{"compound": "BaAl2Ti2O8", "space_group": "P-3, trigonal", "system": "(10-11) face, d_slab = 8.2 Å", "method": "DFT-r2SCAN", "valence band maximum below the vacuum level [eV]": 6.78}
{"compound": "TaNb2N3", "space_group": "Imm2", "system": "neutral Ta vacancy, 24-atom cell, from the pure elements", "method": "SevenNet-l3i5 (machine-learned potential)", "defect formation energy [eV]": 3.35}
{"compound": "TlGeI3", "space_group": "Pnma, orthorhombic", "system": "Tl-site Pb (Pb_{Tl}), 1 of 8 replaced", "method": "DFT-PBEsol", "ΔE_sub [eV]": 1.29}
{"compound": "Y5AsSb4", "space_group": "I4/mmm, tetragonal", "system": "(100) face, d_slab = 8.6 Å", "method": "DFT-PBEsol", "vacuum work function [eV]": 3.94}
{"compound": "Ba2CdP2", "space_group": "Cmc21, orthorhombic", "system": "(100) face, d_slab = 8.9 Å", "method": "DFT-PBEsol", "conduction band minimum below the vacuum level [eV]": 2.70}
{"compound": "Ag2GaBS4", "space_group": "I-4, tetragonal", "method": "DFT-PBEsol", "ΔHf [eV per atom]": -0.42}
{"compound": "WPt4Cu3", "space_group": "I4/mmm", "system": "(100) surface, 5.8 Å film", "method": "DFT-PBEsol", "electronic DOS in a window of about ±0.2 eV centered on the Fermi energy [states/eV per atom]": 0.813}
{"compound": "Sr2AuZn4Sn3", "space_group": "P-4m2, tetragonal", "system": "neutral vacant Sn site (Va_{Sn}) (4-fold site), 30 atoms per supercell, pure elements as reference", "method": "DFT-r2SCAN", "defect formation energy [eV]": 1.34}
{"compound": "Ga4Al4Te3Se5", "space_group": "P3m1, trigonal", "system": "neutral vacant Te site (Va_{Te}) (site 1 of 3), 48 atoms per supercell, pure elements as reference", "method": "r²SCAN+D3(BJ)", "defect formation energy [eV]": 2.25}
{"compound": "Na2ZrSe3", "space_group": "C2/m, monoclinic", "system": "Na-site Ca (Ca_{Na}) (site 1 of 3), 1 of 12 replaced", "method": "DFT-r2SCAN", "remark": "doubtful", "ΔE_sub [eV]": -1.08}
{"compound": "HfTi3Mn2", "space_group": "P4/mmm", "system": "(110) surface, 8.5 Å film", "method": "DFT-HSE06", "remark": "doubtful: it includes the strain energy of another functional's geometry", "surface energy γ [J/m2]": 2.36}
{"compound": "Ti2NiAl3", "system": "(10-10) film, about 9 Å thick (on the ordered crystal's own axes), with Cu for the outermost Al", "method": "WC", "vacuum work function [eV]": 3.68}
{"compound": "Ga6AlAsSb6", "space_group": "R3m, rhombohedral", "method": "GAM", "electronic DOS in a window of about ±0.4 eV centered on the Fermi energy [states/eV per atom]": 0.050}
{"compound": "CsAu2P", "space_group": "Cmcm, orthorhombic", "system": "(110) face, d_slab = 8.7 Å", "method": "GAM", "calculated smallest direct gap [eV]": 0.952}
{"compound": "Ga3AlBAs5", "space_group": "Imm2, orthorhombic", "system": "Al-site Be (Be_{Al}), 1 of 5 replaced", "method": "PET-OMat-S (machine-learned potential)", "ΔE_sub [eV]": 0.41}
{"compound": "TeSe2", "space_group": "C2, monoclinic", "system": "Te-site Ga (Ga_{Te}), 1 of 8 replaced", "method": "HSE06+D3(BJ)", "ΔE_sub [eV]": -0.59}
{"compound": "Ba2Pt6AlP", "space_group": "R-3m, rhombohedral", "method": "MACE-MPA-0 (machine-learned potential)", "second-order elastic constant C44 [GPa]": 30.51, "polycrystalline Poisson's ratio ν (Hill average)": 0.356, "polycrystalline longitudinal elastic wave velocity vl [km s⁻¹]": 3.538, "vt (polycrystal) [km s⁻¹]": 1.674, "Debye characteristic temperature from elastic data [K]": 201.5}
{"compound": "FeCo2B", "space_group": "Pna21, orthorhombic", "method": "PET-OMat-S (machine-learned potential)", "ΔHf [eV per atom]": -0.20}
{"compound": "cubic SrTiO3", "system": "Ti-site Y (Y_{Ti}), 1 of 8 replaced", "method": "MS0", "remark": "doubtful: it includes the strain energy of another functional's geometry", "ΔE_sub [eV]": 3.40}
{"compound": "Zr4TiC5", "space_group": "I4/mmm", "method": "DFT-PBEsol", "frequency of the lowest Γ-point optical mode (negative values denote imaginary frequencies) [cm⁻¹]": 125.5}
{"compound": "MnCo3", "space_group": "P-6m2, hexagonal", "system": "(11-20) face, d_slab = 6.1 Å", "method": "DFT-HSE06", "calculated energy gap [eV]": 0.00}
{"compound": "Ba2SrReO6", "space_group": "R-3", "method": "DFT-HSE06", "calculated largest energy gap near the Fermi level [eV]": 2.188, "calculated HOMO-LUMO energy gap ΔEHL [eV]": 1.330, "maximum atom-resolved spin moment [μB]": 0.454}
{"compound": "AlN", "system": "Al-site Pt (Pt_{Al}), 1 of 36 replaced", "method": "DFT-r2SCAN", "ΔE_sub [eV]": 7.84}
{"compound": "chalcopyrite AgGaSe2", "space_group": "I-42d, tetragonal", "system": "Ga-site Re (Re_{Ga}), 1 of 8 replaced", "method": "r²SCAN+D3(BJ)", "remark": "doubtful: it includes the strain energy of another functional's geometry", "ΔE_sub [eV]": 3.55}
{"compound": "Zr2TiGeO8", "space_group": "Cmmm, orthorhombic", "method": "DFT-HSE06", "calculated largest energy gap near the Fermi level [eV]": 3.343, "calculated HOMO-LUMO energy gap ΔEHL [eV]": 3.343}
{"compound": "KLi2SbSe4", "space_group": "I-42m, tetragonal", "method": "DFT-r2SCAN", "ΔHf [eV per atom]": -0.97}
{"compound": "Pt5S4Se3Te3", "space_group": "P1", "system": "P substituting for S (site 4 of 4), 1 in 8", "method": "HSE06+D3(BJ)", "ΔE_sub [eV]": 0.43}
{"compound": "LaZn5Ga2", "space_group": "Immm, orthorhombic", "system": "(100) face, d_slab = 10.1 Å", "method": "r²SCAN+D3(BJ)-ATM", "surface energy γ [J/m2]": 1.26}
{"compound": "Pd3AgTe", "space_group": "P21/m", "method": "DFT-PBEsol", "compression modulus [GPa]": 136}
{"compound": "FeSi-type PtAl", "system": "Pt-site Sb (Sb_{Pt}), 1 of 16 replaced", "method": "DFT-PBEsol", "ΔE_sub [eV]": 4.26}
{"compound": "gamma2-Mn5Al8", "space_group": "R3m", "system": "Cu substituting for Mn (next to 7 Al and 5 Mn), 1 in 10", "method": "DFT-r2SCAN", "cell parameter a [Å]": 12.85, "c lattice constant [Å]": 7.802, "average nearest-neighbor distance at the 12-coordinate dopant site [Å]": 2.703, "ΔV/V (per-atom volumes) [%]": -0.230}
{"compound": "YWO4", "space_group": "C2/c, monoclinic", "system": "Y-site Ba (Ba_{Y}), 1 of 4 replaced", "method": "LDA+U", "electronic DOS in a window of about ±0.4 eV centered on the Fermi energy [states/eV per atom]": 0.323}